DFT results

Q: What does r2SCAN give for Ga2MoO6 [P42/mnm]?
A: The abs(C<sub>Q</sub>) for Mo is 1.78 MHz and the highest Mo NQR frequency is 0.476 MHz.

Task: estimate the r²SCAN+rVV10 result for Sn4SbTe2S [P2/m].
Answer: abs(C<sub>Q</sub>) for S 2.23 MHz and highest S NQR frequency 1.21 MHz